DFT results

Formula; System; Theory; Remark; Result
wurtzite GaN alloyed with Lu at 8.33% of the cation sites; (0001) thin film, 0% epitaxial strain, one Ga44Lu4N48 SQS supercell, lowest unconstrained path found for ferroelectric switching of 48 f.u.; HSE06 on r2SCAN+rVV10 geometries; -; calculated band gap (at the transition state) 3.1 eV
the gas-phase reaction CH3C(O)CHCO → OCCHCO + CH3; -; a collision-limit estimate on ωB97M(2)//PBE0-D3(BJ) with Lindemann falloff; not checked against measurements; log₁₀ k_ub (s⁻¹), upper bound at T = 300 °C and p(N2) = 100 Pa -13.8
gas-phase reaction Hf(CH3)2Cp2 + Si(OH)(CH3)(OSiH3)2 → Hf(OSi(CH3)(OSiH3)2)(CH3)2Cp + CpH; "second reactant: a molecular model of a silanol beside a methyl; surface modeled: a low-k organosilicate"; PW6B95-D3(BJ)//ωB97X-D3(BJ); not checked against measurements; enthalpy change of the reaction at 298 K -11.3 kJ/mol
SiF3I adsorbed on Si-terminated t-MoSi2(112); -; rev-vdW-DF2; this method missed its lab check on binding energies; "harmonic Gibbs free energy of adsorption at 10 Pa and 200 °C 0.85 eV; harmonic Gibbs free energy of adsorption at 10 Pa and 300 °C 1.09 eV; harmonic Gibbs free energy of adsorption at 10 Pa and 400 °C 1.33 eV"